compound & symmetry & system & experimental value & theory & remark & result \\
\hline
lithium zinc arsenide & #129 & - & - & N12 & - & atomic volume 16.5 Å³ per atom \\
polar orthorhombic hafnia & #29 & under uniaxial strain of -1% in the [010] direction & unstrained HfO2 (phase not stated): smallest direct gap 5.9 eV & vdW-DF & - & calculated smallest valence-to-conduction band gap at the same k-point 4.513 eV \\
ordered Ga0.8Al0.2Sb & #44 & - & - & r²SCAN & without LO-TO splitting & highest-frequency Γ mode without LO–TO splitting 319 cm^-1 \\
In2ScYN4 & #166 & external pressure of 15 GPa & - & PBEsol & - & lattice parameter along the a axis 3.255 Å; c lattice constant 30.69 Å; density 7.421 g/cm3; average distance from each atom to its closest neighbor 2.261 Å; minimum first-shell distance around N 2.217 Å; maximum first-shell bond length around nitrogen 2.306 Å \\
ordered ReS1.25Se0.75 & #156 & using the W4S5Se3 cell parameters & - & r2SCAN+D3(BJ) & doubtful: the cell isn't fully relaxed & lowest optical-branch frequency at the BZ center (negative for an imaginary mode) 14.42 cm^-1 \\
Ti2Cu2C & R-3m & - & - & MACE-MPA-0 (machine-learned potential) & - & Hill shear modulus 46.15 GPa; modulus of elasticity (Hill average) 124.0 GPa; C11 194.7 GPa; C12 80.65 GPa; C13 108.5 GPa; C33 208.7 GPa \\
MoTiW2S8 & #25 & - & - & r2SCAN+rVV10 & - & lowest optical-branch frequency at the BZ center (negative for an imaginary mode) 26.07 cm^-1 \\
As2Se3 & C2/m & -1.5% uniaxial strain along [100] & unstrained As2Se3 (phase not stated): smallest direct gap 2.0 eV (single crystal, 300 K, optical absorption) & vdW-DF3-opt2 & - & calculated smallest valence-to-conduction band gap at the same k-point 0.632 eV \\
ordered Ba2Zn0.5Cd0.5 & #65 & - & - & rev-vdW-DF2 & - & atomic volume 44.8 Å³ per atom \\
Nb4Si3GeTe4 & #121 & - & - & optB88-vdW & - & electronic density of states near the Fermi level (within about 0.4 eV) 0.481 states/eV per atom \\
Al5N2As2Sb & #160 & - & - & PBEsol & without LO-TO splitting & highest-frequency Γ mode without LO–TO splitting 673 cm^-1 \\
GaCu3Ti2 & #166 & - & - & r²SCAN & doubtful & largest single-site spin moment (m_max) 1.206 μ_B \\